DFT results

Calculations on a neutral Te vacancy (site 1 of 2) in triclinic Ge6SSe3Te2 [No. 1] (36-atom cell, from the pure elements) with GGA-PBEsol yield a defect formation energy of 2.05 eV.

With r2SCAN meta-GGA, we obtain for a neutral Mo-on-Te antisite (next to 1 Mo and 2 W) in a sheet of W2MoS4Te2 (27-atom cell, from the pure elements) a defect formation energy of 3.83 eV.

Calculations on a neutral Al antisite on the Ga site in orthorhombic PtGaAl4 [No. 70] (24-atom cell, from the pure elements) with HSE06 hybrid DFT (remark: doubtful: it includes the strain energy of another functional's geometry) yield a defect formation energy of 0.60 eV.

With SevenNet-l3i5 (machine-learned potential), we obtain for a neutral vanadium antisite on the Ta site in orthorhombic TaVMn [No. 74] (36-atom cell, from the pure elements) a defect formation energy of 0.60 eV.

With MACE-MPA-0 (machine-learned potential), we obtain for a neutral Ni vacancy in cubic YbNi4Au [No. 216] (24-atom cell, from the pure elements) a defect formation energy of 1.19 eV.

With r²SCAN+rVV10, we obtain for a neutral vanadium antisite on the Ni site in tetragonal VNiGa [No. 107] (27-atom cell, from the pure elements) (remark: doubtful) a defect formation energy of 0.83 eV.

With GGA-PBEsol, we obtain for a neutral Ra vacancy in cubic Ra2ZnTeO6 [No. 225] (30-atom cell, from the pure elements) a defect formation energy of 9.18 eV.

Calculations on a neutral Mg vacancy in orthorhombic Mg2GeO4 [No. 70] (28-atom cell, from the pure elements) with SevenNet-0 (machine-learned potential) yield a defect formation energy of 7.89 eV.

Calculations on a neutral Cu vacancy in orthorhombic Sc3Cu2Ga9 [No. 71] (42-atom cell, from the pure elements) with SevenNet-0 (machine-learned potential) yield a defect formation energy of 0.25 eV.

With GGA-PBEsol, we obtain for a neutral Se vacancy in hexagonal ordered ScSe0.5S0.5 [No. 194] (32-atom cell, from the pure elements) a defect formation energy of 4.18 eV.

With HSE06 hybrid DFT, we obtain for a neutral Ge vacancy (next to 5 Ge, 3 Nb and 2 Ta) in monoclinic ordered Ta0.5Nb0.5Ge2 [No. 12] (48-atom cell, from the pure elements) (remark: doubtful: it includes the strain energy of another functional's geometry) a defect formation energy of 2.99 eV.

With BLYP, we obtain for a neutral La vacancy in LaPtBi [P63mc] (54-atom cell, from the pure elements) (remark: doubtful: it includes the strain energy of another functional's geometry) a defect formation energy of 2.00 eV.

With SG4, we obtain for a neutral Pt-on-Zr antisite in Zr2PtPdGa2 [P-6m2] (36-atom cell, from the pure elements) (remark: doubtful: it includes the strain energy of another functional's geometry) a defect formation energy of 1.18 eV.

With GGA-PBEsol, we obtain for a neutral Si vacancy (site 1 of 3) in PtNi2Si3 [R3m] (24-atom cell, from the pure elements) a defect formation energy of 2.52 eV.

With SG4, we obtain for a neutral Zr self-interstitial in tetragonal HfZr2Cu [No. 123] (32-atom cell, from the pure elements) (remark: doubtful: it includes the strain energy of another functional's geometry) a defect formation energy of 3.07 eV.

Calculations on a neutral Co vacancy in tetragonal Ti3WCo2 [No. 123] (24-atom cell, from the pure elements) with MACE-MPA-0 (machine-learned potential) yield a defect formation energy of 1.90 eV.

Calculations on a neutral O vacancy (next to 1 V) in tetragonal HfV2WO10 [No. 75] (28-atom cell, from the pure elements) with vdW-DF-cx (remark: doubtful: it includes the strain energy of another functional's geometry) yield a defect formation energy of 4.04 eV.

With GGA-PBEsol, we obtain for a neutral W vacancy (next to 4 Mo and 4 W) in tetragonal ordered W0.75Mo0.25 [No. 123] (32-atom cell, W-rich) (remark: doubtful) a defect formation energy of 3.39 eV.

With SevenNet-l3i5 (machine-learned potential), we obtain for a neutral Ni vacancy in cubic Rh7Ni [No. 225] (32-atom cell, Ni-rich) a defect formation energy of 1.12 eV.

Calculations on a neutral Sn vacancy in orthorhombic ordered Sn0.25Ge0.375Si0.375 [No. 38] (32-atom cell, from the pure elements) with r2SCAN meta-GGA yield a defect formation energy of 2.19 eV.

Calculations on a neutral Pt antisite on the Mg site (site 3 of 3) in orthorhombic Mg5MnPt6 [No. 71] (24-atom cell, from the pure elements) with r2SCAN meta-GGA yield a defect formation energy of 1.47 eV.

With HSE06 hybrid DFT, we obtain for a neutral W self-interstitial in rhombohedral Ta3WC3 [No. 160] (28-atom cell, from the pure elements) (remark: doubtful: it includes the strain energy of another functional's geometry) a defect formation energy of 9.74 eV.

With TM, we obtain for a neutral Mg self-interstitial in trigonal CaMg2AsSb [No. 156] (45-atom cell, from the pure elements) (remark: doubtful: it includes the strain energy of another functional's geometry) a defect formation energy of 1.40 eV.

Calculations on a neutral P self-interstitial in tetragonal La5PSe4 [No. 139] (30-atom cell, from the pure elements) with DFT-LDA (remark: doubtful: it includes the strain energy of another functional's geometry) yield a defect formation energy of 0.97 eV.

Calculations on a neutral Nb vacancy in rhombohedral Hf2NbMo3 [No. 166] (24-atom cell, from the pure elements) with BLYP (remark: doubtful: it includes the strain energy of another functional's geometry) yield a defect formation energy of 2.14 eV.

With r²SCAN+SOC, we obtain for a neutral Ga vacancy in tetragonal MgPt2Ga [No. 139] (32-atom cell, from the pure elements) a defect formation energy of 1.21 eV.

With r2SCAN meta-GGA, we obtain for a neutral Au vacancy in orthorhombic V5Au [No. 65] (24-atom cell, Au-rich) a defect formation energy of 2.53 eV.

With SevenNet-0 (machine-learned potential), we obtain for a neutral Gd vacancy in tetragonal CsGdTe4 [No. 125] (24-atom cell, from the pure elements) a defect formation energy of 3.96 eV.

Calculations on a neutral Ga antisite on the P site (site 2 of 2) in orthorhombic GaAl6P4As3 [No. 44] (28-atom cell, from the pure elements) with HSE06 hybrid DFT (remark: doubtful: it includes the strain energy of another functional's geometry) yield a defect formation energy of 3.94 eV.

With GGA-PBEsol, we obtain for a neutral Te vacancy (site 1 of 2) in monoclinic Ba2GeO2Te2 [No. 11] (28-atom cell, from the pure elements) a defect formation energy of 1.16 eV.

Calculations on a neutral Te vacancy (next to 1 Cd and 3 Zn) in monoclinic Cd3Zn3S4Te2 [No. 8] (36-atom cell, from the pure elements) with r²SCAN+SOC (remark: doubtful: it includes the strain energy of another functional's geometry) yield a defect formation energy of 2.26 eV.

With GGA-PBEsol, we obtain for a neutral Ge vacancy (site 1 of 2) in orthorhombic Nb5SnGe2 [No. 69] (32-atom cell, from the pure elements) a defect formation energy of 3.10 eV.